DFT results

Q: What does r2SCAN give for Be_Al at an (a+c)-type threading mixed dislocation in aluminum nitride (AlN) (P63mc) (b = (1/3)⟨11-23⟩, u = [0001], gliding on (1-100), lowest-energy core of those found, linear defect density 1/(10.0 Å)) (remark: not checked against measurements)?
A: The transition level above the bulk valence band (0/-1, at the core) is 1.17 eV and the transition level above the bulk valence band (0/-1, in the bulk) is 0.51 eV.

Q: What does r2SCAN give for substitutional In on the Ga site at a perfect screw dislocation in gallium phosphide (GaP) (F-43m) (Burgers vector 1/2⟨110⟩, line along ⟨110⟩, core structure: glide set, reconstructed with a double period, one defect per 15.4 Å of line) (remark: not checked against measurements)?
A: The transition level above the bulk valence band (0/-1, at the core) is 1.28 eV.

Q: What does HSE06 on r2SCAN geometries give for substitutional Ni on the Si site at the Si-core 90° Shockley partial in the basal plane of silicon carbide (SiC) (P63mc) (4H polytype, Burgers vector 1/3⟨1-100⟩, line along ⟨11-20⟩, glide plane (0001), core structure: glide set, with the single-period reconstruction, one defect per 12.3 Å of line) (remark: not checked against measurements)?
A: The transition level above the bulk valence band (0/-1, in the bulk) is 0.82 eV and the transition level above the bulk valence band (-1/-2, in the bulk) is 2.28 eV.

Task: estimate the r2SCAN result for Al-site Ge in the core of the 90° Al-core Shockley partial in aluminum antimonide (AlSb) (F-43m) (Burgers vector 1/6⟨112⟩, line along ⟨110⟩, glide plane (111), core structure: glide set, with the double-period reconstruction, one defect per 17.5 Å of line) (remark: not checked against measurements).
Answer: transition level above the bulk valence band (+1/0, in the bulk) 0.94 eV and transition level above the bulk valence band (0/-1, in the bulk) 1.29 eV

Q: What does HSE06 on r2SCAN geometries give for In-site Mn in the core of the 90° In-core Shockley partial in indium phosphide (InP) (F-43m) (Burgers vector 1/6⟨112⟩, line along ⟨110⟩, glide plane (111), core structure: glide set, with the double-period reconstruction, one defect per 16.7 Å of line) (remark: not checked against measurements; includes the potential of a charged line, which depends on the cell)?
A: The transition level above the bulk valence band (+1/-1, at the core) is 1.27 eV.

Task: estimate the r2SCAN result for interstitial H at the Sb core of the 90° Shockley partial in GaSb (F-43m) (Burgers vector 1/6⟨112⟩, line along ⟨110⟩, glide plane (111), core structure: glide set, with the double-period reconstruction, one defect per 17.3 Å of line) (remark: not checked against measurements; includes the potential of a charged line, which depends on the cell).
Answer: transition level above the bulk valence band (-1/-3, at the core) 0.23 eV

Q: What does r2SCAN give for Be_Ga at an (a+c)-type threading mixed dislocation in gallium nitride (GaN) (P63mc) (b = (1/3)⟨11-23⟩, u = [0001], gliding on (1-100), lowest-energy core of those found, linear defect density 1/(10.4 Å)) (remark: not checked against measurements)?
A: The transition level above the bulk valence band (0/-1, at the core) is 0.79 eV.